Calculated properties

Compound	Symmetry	Case	experiment	Method	Remark	Result
ordered Al$_2$Ge$_{0.5}$Si$_{0.5}$O$_5$	Amm2, No. 38	-	-	DFT-PBEsol	-	atomic volume 9.6 A^3/atom
Sr$_2$CaZr$_3$N$_6$	C2/m, No. 12	-	-	vdW-DF2	-	hole effective mass (harmonic mean over directions) 0.435 mₑ; CaZrN$_2$–SrZrN$_2$ mixing energy (R$\bar{3}$m endmembers as reference) 12.05 meV atom⁻¹
Ba4BiTaO8	Cmmm	-	-	DFT-r2SCAN	without LO-TO splitting	highest phonon wavenumber at q = 0 (without LO–TO splitting) 792 1/cm
Na$_2$TlInBr$_4$	P2/m, No. 10	-	-	MACE-MPA-0 (machine-learned potential)	without LO-TO splitting	highest phonon wavenumber at q = 0 (without LO–TO splitting) 141 1/cm
cadmium metaborate	Cccm, No. 66	-	-	SCAN+rVV10	-	average electron effective mass 0.50 mₑ
Pb$_3$ZnSeTe$_3$	Amm2, No. 38	-	-	DFT-HSE06	-	theoretical E$_g$ 1.18 eV
YTa$_2$Ge$_2$	I4/mmm, No. 139	-	-	DFT-r2SCAN	-	atomic volume 19.4 A^3/atom
Ca2C3	C2/m	-	-	DFT-HSE06	without LO-TO splitting	highest phonon wavenumber at q = 0 (without LO–TO splitting) 1688 1/cm
Hf2VMo2	R-3m	+3.6% uniaxial strain along [11-20]	-	DFT-HSE06	-	atomic volume 17.5 A^3/atom
Mg$_2$CdP$_2$	P3m1, No. 156	-	-	DFT-PBEsol	doubtful	static dielectric constant ε$_0$ 26.9
PbMg$_4$TeS$_2$Se$_2$	Cm, No. 8	-	-	PET-OMAD-S (machine-learned potential)	-	Hill shear modulus 30.13 GPa; VRH-averaged elastic modulus E 75.96 GPa; maximum zone-centre phonon frequency ω$_{max}$ of the modelled cell 298.1 1/cm; PbMg$_4$S$_3$Se$_2$–PbMg$_4$Te$_3$Se$_2$ mixing energy (C2/m endmembers as reference) 8.151 meV atom⁻¹; Poisson's ratio (Voigt–Reuss–Hill average) 0.261; speed of sound (longitudinal, polycrystalline) 4.349 km/s
Cs$_2$MgBrClI$_2$	Immm, No. 71	-	-	DFT-PBEsol	-	ΔH$_f$ -1.74 eV per atom
magnesium gallium selenide	I$\bar{4}$2m, No. 121	-	-	DFT-PBEsol	-	softest optical mode frequency at q = 0 (negative if unstable) 76.96 1/cm
C	Fd-3m	+1.12% shear strain between [001] and [110]	unstrained C (diamond, Fd-3m): highest zone-centre phonon = 1332 cm⁻¹ (single crystal, T2g, Raman)	PET-OMAD-S (machine-learned potential)	without LO-TO splitting	highest phonon wavenumber at q = 0 (without LO–TO splitting) 1296 1/cm
GaSbTeO$_6$	P312, No. 149	-	-	DFT-PBEsol	doubtful	average high-frequency dielectric constant 5.067; directionally averaged long-wavelength refractive index 2.251
ordered Mg$_{0.5}$Hg$_{0.25}$Zn$_{0.25}$S	R3m, No. 160	-	-	PET-MAD-S 1.6 (machine-learned potential)	-	atomic volume 22.7 A^3/atom